DFT results

We ran hybrid DFT (HSE06) on the F-Y pair (F_O–Y_Hf) in hafnon (hafnium silicate) (charge +1, spin 1/2, about Cs symmetry, nucleus: Hf with 8 O at 2.04 to 2.27 Å, 2.27 Å from the atom with the most spin) (remark: the isotropic part lacks core polarization) and found that its Hf-177 isotropic HFCC is -10.1 MHz and its ¹⁷⁷Hf anisotropic hyperfine parameter b (A∥ = a + 2b) is -0.54 MHz.

We ran DFT (r2SCAN) on a Ge-on-Al substitution in aluminum antimonide (q = -1, off-site relaxation to a geometry resembling Ge_i + neighboring vacancy) and found that its Ge displacement from the ideal lattice site is 1.72 Å.

We ran HISS on a •In≡As2O dangling bond with an added Cl, near the Al2O3/InAs(001) interface with In termination (in the InAs layer, 0.5 Å from its lower cation-terminated (001) boundary with Al2O3 (interface 2)) (remark: one site in one model; shallow levels aren't counted; a lower structure may be missing; includes a wider rearrangement of the stack) and found that its charge state stable throughout the band gap of InAs is 0.00 e.

When substitutional H at the O site in an amorphous HfO2 stack between TiN(001) electrodes (mixed Hf/Ti site (2 Hf, 1 Ti), 1.8 Å from the electrode's outermost plane at interface 1, 8.6×10¹³ cm⁻²) is calculated with DFT (r2SCAN) (remark: one site in one model), the Bader charge transfer from defect to electrode, in electrons gained by the electrode is 0.49, the minimum bond length at the H atom (H–Ti bond) is 1.920 Å and the Bader charge of the H atom is -0.64 e.

When the O-O pair (O_i–O_i) in beta-silicon nitride (net magnetization 0 μB (q = 0), 1 μB (q = -1), metastable geometry for q = -1) is calculated with DD-r2SCAN + one-dimensional multiphonon theory with HSE06 coupling (remark: a lower electronic state was found; depends on where the coupling is taken; such values missed their lab check badly, and real capture can be far faster), the direct NMP hole capture cross section, 300 K, charge state -1 is 5.9e-16 cm².

We ran RPBE on r2SCAN geometries on amorphous Ta4N5 with one added P atom (relaxed from the largest voids, site-averaged) (remark: the same calculation in r2SCAN missed its lab check; a learned potential made the glass; some hops don't start from their lowest state; some hops end in hardly any well; an estimate, as the glass settled further at some sites; single hops understate the barrier to diffusion) and found that its solution energy at the saddle point of the lowest-barrier hop, relative to bulk P is 2.03 eV.

When scandium in the core of the Σ = 19 (116)[1-10] symmetric tilt CSL boundary in bcc molybdenum (at interstitial sites, 1.63 atoms nm⁻² of solute) is calculated with LAK + Landauer transport (remark: the same calculation in r2SCAN missed its lab check on pure metals' clean boundaries; may not be converged), the change in specific resistance relative to the clean grain boundary is 0.058 fΩ m², the specific resistance is 0.955 fΩ m², the R̄ is 53.2 % and the Landauer conductance per unit area is 0.5571 ×10¹⁵ S/m².

We ran TASK on interstitial O near the SiO2/GaN interfaces on both polar faces (0.2 Å into the GaN from interface 1, the Ga face, (0001), of GaN against SiO2, bonded to 4 Ga at charge +2, bonded to 3 Ga at charge -2) (remark: one site in one model; includes a wider rearrangement of the stack; the defect moves or rebonds away from this site; not converged with the cell's size; its depth differs with its charge; the same calculation in HSE06 missed its lab check) and found that its effective correlation energy U_eff at charge state 0 is 0.39 eV.

When a Zn atom (bonded to 4 O at 1.94 to 2.17 Å) in amorphous Ga-Zn oxide (Ga:Zn = 1:1) (defect-free, quenched sample 8) is calculated with HSE06 on r2SCAN geometries (remark: such values missed their lab check; a learned potential made the glass), the ⁶⁷Zn C_Q is 22.5 MHz.

We ran LAK on r2SCAN geometries on an O atom (neighbours Ga at 1.86 Å (which has 5 O), Zn at 1.97 Å (4 O), Zn at 1.99 Å (4 O), Zn at 2.28 Å (3 O); 2.77 Å from the defect) at interstitial H (charge -1; as H on metal; nearest metals Zn at 1.6 Å, Ga at 2.9 Å, Zn at 3.0 Å, Zn at 3.2 Å and Ga at 3.4 Å) in amorphous gallium zinc oxide with an atomic Ga:Zn ratio of 1:2 (remark: such values missed their lab check; a learned potential made the glass; usually not the lowest form at this charge) and found that its ¹⁷O NMR quadrupolar coupling parameter C_Q is -3.64 MHz and its asymmetry η_Q of the quadrupole coupling tensor is 0.14.

We ran DD-PBE0 on HSE06 geometries on the Ge-O pair (Ge_Zr–O_i) in monoclinic zirconium dioxide (space group #14) (charge +1, spin 1/2, about C1 symmetry, nucleus: O with 1 O at 1.32 Å and 2 Zr at 2.21 to 2.84 Å, part of the defect and with the most spin) (remark: the sign means little, as η is near 1) and found that its ¹⁷O quadrupole coupling constant is -14.4 MHz.

When a Hg-on-Mg substitution in magnesium oxide (charge -1, spin 1/2, about Oh symmetry, nucleus: Hg with 6 O at 2.36 Å, part of the defect and with the most spin) is calculated with PBEsol on HSE06 geometries (remark: the isotropic part lacks core polarization), the isotropic hyperfine constant a_iso of mercury-199 is 20634 MHz and the anisotropic ¹⁹⁹Hg hyperfine constant b (A∥ = a + 2b) is 0.00 MHz.